Crystal, Symmetry, Case, Functional, Remark, Result
BMe3 adsorbed on bare anatase TiO2(101), -, "molecular adsorption, coverage 0.86 nm⁻²", r2SCAN+rVV10, -, shortest adsorbate–surface H–Ti distance 2.59 angstrom; largest B-C bond length change upon adsorption 0.010 angstrom
Zn segregated at the Σ9 (221)[1-10] symmetric tilt grain boundary in bcc Mo, -, "Mo substitutional site, 2.3 Å off the boundary plane, 1 solute/0.89 nm²", r²SCAN, this method missed its lab check, E_seg relative to a substitutional site in bulk Mo (negative if bound) -0.46 eV
titanium trialuminide, I4/mmm, "Ti interstitial, Al3Ti-type structure", RPBE + transition-state theory with r2SCAN vibrations, the same calculation in r2SCAN missed its lab check on diffusion in compounds; its lowest form is Ti on Al's site plus Al interstitial, "log10(D_defect,c / cm² s⁻¹) at 300 °C -17.1"
amorphous In-Ga-Zn oxide (In:Ga:Zn = 1:1:4), -, "Ga atom (bonded to 4 O; 3.75 Å from the defect) at interstitial H (charge -1; as H on metal; nearest metals Zn at 1.7 Å, In at 2.0 Å, Zn at 2.4 Å, Zn at 3.1 Å and Ga at 3.3 Å)", r²SCAN, such values missed their lab check; a learned potential made the glass; usually not the lowest form at this charge, gallium-71 quadrupolar coupling C_Q 21.4 MHz; electric field gradient asymmetry parameter 0.62
"CH3/CoSi2(110), Co/Si-terminated surface", -, slab cell with a surface area of 1.21 nm², rev-vdW-DF2, "the surface itself rearranges; at best metastable in rev-vdW-DF2; a forced packing, past saturation", Φ(θ = 14.0 nm⁻²) 3.68 eV; average QTAIM (Bader) charge per adsorbate at 14.0 nm⁻² -0.58 e
clean bixbyite-type In2O3(111), -, "etch step CH3F(g) → CH3 (on 1 O) + F (on 2 In) (CH3F breaking its C-F bond), A_cell = 1.78 nm²", r2SCAN+rVV10, -, zero-point vibrational energy (ZPVE) correction to the barrier height from the adsorbed state -0.08 eV; ZPE(TS) − ZPE(separated reactants) -0.04 eV; ΔE_ZPE of adsorption into the pre-reaction state 0.04 eV; ZPE correction to the reaction energy (separated reactants → product) 0.05 eV
otherwise H-covered Si(110), -, "reaction AsH3(g) → AsH2* + H* (dissociative adsorption; AsH2 goes to the Si atom and H to the Ge atom) at two bonded surface atoms (bare Si and bare Ge), 1.25 nm² cell", transition-state theory on HSE06-D3(BJ)//r2SCAN+rVV10 with a CCSD(T) cluster correction, r2SCAN+rVV10 missed its lab check on barriers, "log10(rate/s⁻¹) per free site from the gas at 1 Torr, 400 °C 2.8; log10(rate/s⁻¹) per free site from the gas at 1 Torr, 600 °C 2.8; log10(rate/s⁻¹) per free site from the gas at 1 Torr, 800 °C 2.8; log10(rate/s⁻¹) per free site from the gas at 1 Torr, 1000 °C 2.8; log10 k_ads→TS (k in s⁻¹) at 400 °C 7.8; log10 k_ads→TS (k in s⁻¹) at 600 °C 8.9"
Cu(111) (clean surface), -, "C atom (in C3H11AlN; bonded to 3 H and N; one of 3 alike) of reacted AlH3(NMe3) (split into C3H11AlN (on Cu) and H (on Cu)), adsorbed at an areal density of 1.14/nm²", r2SCAN on r2SCAN+rVV10 geometries, other products may be lower, atoms-in-molecules (AIM) charge on C in the ground state 0.25 e; peak-to-peak variation of the initial-state carbon 1s shift among like atoms 0.28 eV
zinc-blende GaAs, F-43m, "vacancy of Ga next to interstitial H, charge -2, atom: As with 1 H at 1.51 Å and 3 Ga at 2.45 Å, 1.5 Å from the defect", PBEsol ΔSCF on r2SCAN geometries, such values missed their lab check; one k-point can split like atoms by about 0.3 eV, As 3d core-level shift relative to the perfect crystal -0.12 eV
the fcc Ir(111) / C11b WSi2(110) junction, -, "listed from the bottom up, matched at 3:1 surface cells, strained by up to 2.3%, close-packed rows parallel", r2SCAN + Landauer transport, "this method missed its lab check on sharp joins of pure metals; an idealized interface; sensitive to the cell, as the crystal has few channels", RA 11.3 fΩ m²; average probability that an electron coming from the lower Ir is reflected 96.7 %; R̄ for electrons incident from the upper WSi2 50.7 %; Landauer–Büttiker conductance per unit area 0.06540 ×10¹⁵ S/m²
a-InGaZnO4 obtained at a quenching rate of 270 K ps⁻¹, -, "O atom (bonded to 1 In, 1 Ga and 1 Zn; 3.66 Å from the defect) at interstitial H (charge +1; as a hydroxyl; nearest metals Zn at 2.3 Å, In at 2.6 Å, Ga at 2.6 Å, Zn at 2.7 Å and In at 3.0 Å)", r²SCAN, such values missed their lab check; a learned potential made the glass, ¹⁷O C_Q 5.35 MHz; electric field gradient asymmetry parameter 0.32
excess hydrogen atom in a-TiSi, -, "mean across supercells, quantum tunneling not included", r2SCAN + harmonic transition-state theory, not checked against measurements; for H in metallic glasses such barriers are mostly above the measured ones; a learned potential made the glass; may be off by several orders of magnitude, base-10 logarithm of the diffusivity in m²/s at 25 °C -25.6; base-10 logarithm of the diffusivity in m²/s at 100 °C -21.7; base-10 logarithm of the diffusivity in m²/s at 400 °C -14.8
aqueous cleavage of the Si-N bond of SiF2-NH in the ring SiF2NH(SiH2NH)2 (a cluster model of silicon nitride) by HF with H3O⁺, -, "microsolvated by 3 additional H2O, c(preassociated etchant) = 1 mol/L, associative path", B3LYP-D4/C-PCM, "this method missed its lab check; rough, as its top isn't a saddle; ωB97M-V's Si-N barriers are far below those from measured etch rates", Gibbs free energy at 25 °C of the upper point relative to the lower point (points taken from the ωB97M-V barrier) 24.2 kJ mol⁻¹
a-Si3N4 with 4.3 NH2/nm² and 4.3 NH/nm², -, "MoO2Cl2 adsorbed on a full inhibitor layer of HCOOH (bound by HCOOH + NH2* → CHO2* + NH3; 4.3 per nm²), in-plane cell area 1.16 nm²", transition-state theory on rev-vdW-DF2//r2SCAN+rVV10, not checked against measurements; one patch of a glass that a learned potential made; the slab has a lower form; with estimated vibrations, molecular desorption activation energy from the local Arrhenius slope at 400 °C 0.60 eV; log10 of the first-order rate constant for molecular desorption in s⁻¹ at 250 °C 11.5; log10 of the first-order rate constant for molecular desorption in s⁻¹ at 400 °C 12.8
an O vacancy in a stack of monoclinic HfO2(010) between Mo(110) electrodes, -, "8.7 Å from the electrode's outer plane at interface 1, in the monoclinic HfO2, at a site bonded to 3 Hf, 9.4×10¹³ per cm²", r²SCAN, one site in one model, "defect charge q for the Fermi level at that of the electrode 0.00 e; number of electrons donated to the metal gate by the defect, Bader partitioning 0.01; shortest distance across the vacancy, Hf-Hf 3.28 angstrom"
single Pb atom on free-standing graphene with a six-atom hole (one ring), -, -, r2SCAN+rVV10, not checked against measurements; assumes that the spin changes freely; leaving the opening costs more, through-plane migration barrier across the sheet from the landing site 0.01 eV